DD-r²SCAN run on low quartz (silica), (H_i + Mg_Si) complex, spin magnetic moments of 1 and 0 μB in charge states +2 and +1, respectively (remark: it has rearranged away from the named sites; the same atoms are lower as another defect; such values missed their lab check) finished: Franck–Condon energy E_FC in final charge state +2, from the ground-state geometry of initial charge state +1 = 1.64 eV, S_HR in charge state +2, from the geometry of charge state +1 = 39, effective vibrational energy ħΩ of the charge +2 state along the +2/+1 configuration coordinate = 36 meV, Franck–Condon energy E_FC in final charge state +1, from the ground-state geometry of initial charge state +2 = 1.81 eV, S_HR in charge state +1, from the geometry of charge state +2 = 36, effective vibrational energy ħΩ of the charge +1 state along the +2/+1 configuration coordinate = 44 meV
HSE06 run on monoclinic hafnium oxide, (H_i + Sc_Hf) complex, spin magnetic moments of 1 and 0 μB in charge states +1 and 0, respectively (remark: from an extrapolated curve; such values missed their lab check) finished: Franck–Condon energy E_FC in final charge state +1, from the ground-state geometry of initial charge state 0 = 1.01 eV, S_HR in charge state +1, from the geometry of charge state 0 = 33
DD-r²SCAN run on diamond cubic Si [Fd-3m], interstitial Rh, net spin 1 μB at charge 0 and 0 μB at charge -1 (remark: such values missed their lab check) finished: Franck–Condon energy E_FC in final charge state 0, from the ground-state geometry of initial charge state -1 = 0.21 eV, S_HR in charge state 0, from the geometry of charge state -1 = 18, effective vibrational energy ħΩ of the charge 0 state along the 0/-1 configuration coordinate = 11 meV, Franck–Condon energy E_FC in final charge state -1, from the ground-state geometry of initial charge state 0 = 0.06 eV, S_HR in charge state -1, from the geometry of charge state 0 = 6.2, effective vibrational energy ħΩ of the charge -1 state along the 0/-1 configuration coordinate = 10 meV
HSE06 run on InGaZnO4 [P2/m], vacancy of O next to interstitial H, with its cations ordered, on the O site with 1 Ga + 3 In neighbours at a mean 2.15 Å, net spin 0 μB at charge +3 and 1 μB at charge +2, in a metastable form at charge +2 (remark: one charge is never the lowest (negative U); the pair isn't bound at some charges; an unsure charge correction; from an extrapolated curve; such values missed their lab check) finished: Franck–Condon energy E_FC in final charge state +2, from the ground-state geometry of initial charge state +3 = 0.69 eV, S_HR in charge state +2, from the geometry of charge state +3 = 28
DD-r²SCAN run on beta-silicon nitride, (O_i + H_i) complex, net magnetization 1 μB (q = -2), 0 μB (q = -3), metastable geometry for q = -2 (remark: one charge is never the lowest (negative U); the pair isn't bound at some charges; such values missed their lab check) finished: Franck–Condon energy E_FC in final charge state -2, from the ground-state geometry of initial charge state -3 = 1.42 eV, S_HR in charge state -2, from the geometry of charge state -3 = 23, effective vibrational energy ħΩ of the charge -2 state along the -2/-3 configuration coordinate = 58 meV, Franck–Condon energy E_FC in final charge state -3, from the ground-state geometry of initial charge state -2 = 1.93 eV, S_HR in charge state -3, from the geometry of charge state -2 = 23, effective vibrational energy ħΩ of the charge -3 state along the -2/-3 configuration coordinate = 81 meV
HSE06 run on wurtzite gallium nitride [P6_3mc], point defect Mn_Ga, spin magnetic moments of 2 and 3 μB in charge states +2 and +1, respectively (remark: such values missed their lab check) finished: Franck–Condon energy E_FC in final charge state +2, from the ground-state geometry of initial charge state +1 = 0.64 eV, S_HR in charge state +2, from the geometry of charge state +1 = 11, effective vibrational energy ħΩ of the charge +2 state along the +2/+1 configuration coordinate = 52 meV, Franck–Condon energy E_FC in final charge state +1, from the ground-state geometry of initial charge state +2 = 0.76 eV, S_HR in charge state +1, from the geometry of charge state +2 = 14, effective vibrational energy ħΩ of the charge +1 state along the +2/+1 configuration coordinate = 52 meV
HISS run on 4H-silicon carbide, point defect Be_C, C(k) site, total magnetization 1 μ_B (q = -1) and 0 μ_B (q = -2) (remark: the same atoms are lower as another defect; such values missed their lab check) finished: Franck–Condon energy E_FC in final charge state -1, from the ground-state geometry of initial charge state -2 = 0.46 eV, S_HR in charge state -1, from the geometry of charge state -2 = 7.1, effective vibrational energy ħΩ of the charge -1 state along the -1/-2 configuration coordinate = 58 meV, Franck–Condon energy E_FC in final charge state -2, from the ground-state geometry of initial charge state -1 = 0.46 eV, S_HR in charge state -2, from the geometry of charge state -1 = 7.0, effective vibrational energy ħΩ of the charge -2 state along the -1/-2 configuration coordinate = 58 meV